First-principles data

Task: estimate the derived from AMSET without the carriers' screening of phonons (r2SCAN's bands fitted to HSE06's, with spin-orbit coupling), and from the phonons' Boltzmann equation (r2SCAN+rVV10) result for CdIn2Se4 (I-42m).
Answer: peak n-type ZT at 600 K with the lattice thermal conductivity scaled from 300 K 0.109